DFT results

bixbyite In2O3, silicon-oxygen pair (Si_In–O_i), most favourable atomic arrangement for each defect charge
functional: DFT-HSE06
remark: not checked against measurements
lowest principal elastic dipole moment at charge +1 and E_F = E_v (positive sign: defect expands the lattice): -7.8 eV
intermediate principal component of the defect elastic dipole in charge state +1, Fermi energy at the valence-band maximum, positive for a defect that expands the host: -5.0 eV
maximum eigenvalue of the elastic dipole tensor P_ij for q = +1 and E_F = E_VBM (positive = expansive): 1.2 eV

N occupying the oxygen site in underdense a-InGaZnO4 (ρ = 5.24 g cm⁻³), O site, d(Ga–O) = 1.80, 1.87 Å and d(Zn–O) = 1.95 Å in the defect-free cell
functional: HSE06 (relaxed in HSE06)
remark: a learned potential made the glass; not checked against measurements, and a related check on crystals missed; one site in one model
ΔE for filling V_O with ½N2 (q = 0 → -1, E_F = E_CBM, negative if favorable): 0.56 eV
ΔE for filling V_O with ½N2 (q = +2 → -1, E_F = E_CBM, negative if favorable): 0.61 eV